Crystal & Space group & Case & Functional & Remark & Result \\
\hline
SrCaZnGa & F-43m & - & HSEsol & - & density of states within about 0.2 eV of the Fermi level 0.504 states/eV per atom; shear modulus (Hill average) 22.95 GPa; Young's modulus (Hill average) 56.56 GPa; elastic constant C11 51.40 GPa; elastic constant C12 27.09 GPa; elastic constant C44 35.08 GPa \\
Ag2CdSiSeTe3 & Cm & - & DFT (LDA) & - & energy of formation -0.14 eV/atom \\
Ag2ZnSiSSe3 & Cm & -0.8% biaxial strain in the (100) plane & DFT (LDA) & - & volume 21.9 Å³/atom \\
Ti2Ag & I4/mmm & +2% uniaxial strain along [100], other dimensions held & rSCAN & - & density of states within about 0.2 eV of the Fermi level 0.595 states/eV per atom; mean Fermi velocity 3.666 10⁵ m/s; energy relative to the unstrained cell 4.022 meV/atom; uniaxial stress, positive in tension 3.936 GPa \\
Ti2NiB2 & Cmmm & - & TM & - & density of states within about 0.2 eV of the Fermi level 0.643 states/eV per atom \\
Zr3In & Pm-3n & - & DFT (LDA) & - & computed band gap 0.00 eV \\
1T-silicon ditelluride & #164 & uniaxial strain ∥ [11$\bar{2}$0]: +2% & r2SCAN+D3(BJ) & - & volume 27.9 Å³/atom \\
SrAg4In & F-43m & on the lattice of SrPt4In & DFT (r2SCAN) & - & mean distance to the nearest neighbour 2.866 Å; mean distance from the Ag site to its 6 nearest neighbours 2.717 Å \\
ordered Ga$_{0.75}$Al$_{0.25}$N & #160 & uniaxial strain ∥ [11$\bar{2}$0]: -0.8% & r2SCAN+rVV10 & - & energy relative to the unstrained cell 0.688 meV/atom; uniaxial stress, positive in tension -2.497 GPa \\
In$_2$AlNAs$_2$ & #8 & - & PET-OMAD-S (machine-learned potential) & - & lowest optical phonon at the zone centre (negative if imaginary) 66.36 cm⁻¹ \\
CuZnAs & #186 & (11$\bar{2}$0) biaxial strain, ε = +1.6% & DFT (LDA) & - & density of states within about 0.2 eV of the Fermi level 0.120 states/eV per atom; energy relative to the unstrained cell 2.933 meV/atom; mean in-plane stress, positive in tension 1.684 GPa \\
GaBAsSb & #25 & - & r2SCAN-L & - & density of states within about 0.2 eV of the Fermi level 0.031 states/eV per atom \\
CsK$_3$AuCl$_3$ & #221 & +3% biaxial strain parallel to (111), zero out-of-plane strain & PET-OMat-S (machine-learned potential) & - & energy relative to the unstrained cell 5.859 meV/atom; mean in-plane stress, positive in tension 0.777 GPa \\
Ba$_6$SrCa$_2$Zn$_3$ & #35 & (001) biaxial strain, ε = +1.5% & hybrid DFT (HSE06) & doubtful & energy relative to the unstrained cell 1.793 meV/atom \\
SrPdAg4 & P-6m2 & -2% biaxial strain in the (10-10) plane & hybrid DFT (HSE06) & - & volume 20.9 Å³/atom \\
In$_4$Ga$_3$As$_7$ & #160 & - & DFT-PBEsol & - & lowest optical phonon at the zone centre (negative if imaginary) 26.25 cm⁻¹; mean lattice thermal conductivity at 300 K 12.24 W/(m K); lattice thermal conductivity across the c axis at 300 K 13.19 W/(m K); lattice thermal conductivity along the c axis at 300 K 10.33 W/(m K); mean lattice thermal conductivity at 300 K with a single isotope of each element 12.29 W/(m K) \\